Task: estimate the SG4 result for Zr3Mo3N4 (R32).
Answer: formation energy -0.99 eV/atom

Q: What does DFT-LDA give for CsKH2I4 (I422)?
A: The formation energy is -1.08 eV/atom.

Task: estimate the PET-MAD-S 1.6 (machine-learned potential) result for InGa3As3Sb (P3m1, trigonal).
Answer: formation energy -0.34 eV/atom

Task: estimate the HSE06 hybrid DFT result for Na2V2Br5Cl (Amm2, orthorhombic) (remark: not the ground state).
Answer: formation energy -1.59 eV/atom